Q: What does r²SCAN+rVV10 give for InAlAs2 (indium aluminum arsenide) (space group R3m)?
A: The magnetization M is 0.00 μB per atom.

Task: estimate the a calculation of effective masses (r²SCAN on HSE06+D3's structure, without spin-orbit coupling) result for ZrICl (space group R3m).
Answer: smallest principal effective mass of holes 0.51 m0, hole effective mass in the heaviest direction 17.25 m0, m*_DOS,h 3.40 m0, splitting between the top two valence bands at the VBM 3.00 eV and minimum energy spacing between the highest and second-highest valence bands near the band edge 3.00 eV

Q: What does GGA-PBEsol give for KPd3HgSe2 (potassium palladium mercury selenide) (space group R-3m)?
A: The phonon contribution to the resistivity at room temperature along the best-conducting axis is 7.25 uOhm cm, the resistivity anisotropy ρ_max/ρ_min is 28.60 and the resistivity of a square wire of width 8 nm at room temperature is 16.3 uOhm cm.

Q: What does HSE give for Cs3H(SH)2 (space group C2)?
A: The calculated minimum direct energy gap is 4.24 eV.

Task: estimate the r²SCAN result for Ca3PdPt2Cd3 (space group P-62m).
Answer: ρph(300 K) along the best-conducting direction (r2SCAN) 10.23 uOhm cm, resistivity ratio of the least conductive to the most conductive direction at the r2SCAN level 1.21, ρph(77 K) from Ziman's formula with r2SCAN 2.14 uOhm cm, phonon-limited temperature coefficient of resistivity α (r2SCAN, 300 K) 0.348 % per K, Drude scattering time τ at room temperature 21.7 fs and intraband plasma energy at the r2SCAN level 4.56 eV

Q: What does r²SCAN give for KOCN (space group P-3m1)?
A: The V/N is 19.8 Å³/atom.

Task: estimate the r²SCAN result for MgMnHf2N4 (magnesium manganese hafnium nitride) (space group I-4m2).
Answer: modulus of rigidity 144 GPa and tensile modulus 346 GPa

Task: estimate the rev-vdW-DF2 result for La2SnBr2 (lanthanum tin bromide) (space group R-3m).
Answer: magnetization M 0.00 μB per atom

Task: estimate the r²SCAN+rVV10 result for LiAl2Se3I (space group Cm).
Answer: ΔEf -1.07 eV per atom

Q: What does r²SCAN+rVV10 give for EuTe2 (europium telluride) (space group P4/nmm) (remark: the magnetic order is undecided)?
A: The maximum local magnetic moment is 6.67 Bohr magnetons, the magnetization is 0.81 T, the unsigned degree of spin polarisation at EF is 77 % and the lowest energy among non-FM spin configurations, referenced to FM is 0.0 meV per magnetic atom.

Q: What does r²SCAN+rVV10 give for CaGa2I4 (space group C2/m)?
A: The ρ is 4.56 g/cm^3, the energy above the convex hull of competing phases is 57 meV atom⁻¹ and the cohesive energy (E_coh) is 2.97 eV per atom.

Task: estimate the r²SCAN result for BaGeN2 (space group Cmce).
Answer: calculated Kane energy at the minimum direct band gap 0.00 eV

Q: What does r²SCAN give for Zn2(SO4)S (space group P2_1)?
A: The electron band mass is 0.38 m0.

Q: What does HSE give for defect chalcopyrite HgGa2Te4?
A: The calculated minimum direct energy gap is 1.53 eV.

Q: What does r²SCAN+rVV10 give for Hf2InB2 (hafnium indium boride) (space group P-6m2)?
A: The calculated electronic band gap is 0.00 eV.

Task: estimate the r²SCAN result for elpasolite Cs2NaBiF6 (space group Fm-3m) (remark: without LO-TO splitting).
Answer: highest Γ-point phonon frequency 452 cm⁻¹